In experiments on unstrained SrHfO3 (cubic perovskite, Pm-3m), the band gap is 6.1 eV. HSE06 gives SrHfO3 (space group Cmcm) (+3% biaxial strain in the (010) plane, other dimensions held) a computed band gap of 5.37 eV.
r2SCAN0 predicts that tetragonal Ga4SnSb2S (space group I-42m) (on the lattice of Ga4SnSb2Se) has a computed band gap of 1.20 eV.
HISS predicts that trigonal PbZn3Se3Te (space group P3m1) (on the lattice of CdZn3Se3Te) has a computed band gap of 1.48 eV.
HSE06 predicts that Na2CaCl4 (space group Cmmm) has a computed band gap of 6.75 eV.
r2SCAN+rVV10 gives tetragonal Zr2GeTiO8 (space group I-4) (on the lattice of Zr2GeSiO8) a computed band gap of 3.79 eV.
HSE06 predicts that ZrTa2AlC2 (space group P63/mmc) has a computed band gap of 0.00 eV.
r2SCAN gives tetragonal TaNb7 (space group P4/mmm) a computed band gap of 0.00 eV.
WC predicts that monoclinic RbCdClBr2 (space group P2_1/m) (+1.5% biaxial strain in the (001) plane) has a computed band gap of 2.93 eV.
HISS predicts that orthorhombic Cd4SSe2Te (space group Pmm2) has a computed band gap of 1.72 eV.
Experimentally, MgF2 (P42/mnm) has an optical gap of 11.8 eV (single crystal). evGW0@r2SCAN predicts that tetragonal MgF2 (started as Pnnm) has a computed band gap of 12.38 eV.
r2SCAN+rVV10 gives rhombohedral KNa2Au3SbP (space group R3m) a computed band gap of 0.26 eV.
MS2 predicts that rhombohedral CrO2 (space group R3m) (remark: doubtful: the gap is so narrow that the bands may be crossed or inverted) has a computed band gap of 0.02 eV.